[LaF4(OH)]2− in water, TBPY-5 geometry, singlet spin state / ωB97M-V/SMD//B3LYP-D4 with no outer waters / min. La-F Wiberg bond order (WBO): 0.44 / WBI_max(La–F): 0.47 / Wiberg index W_La–OH: 0.53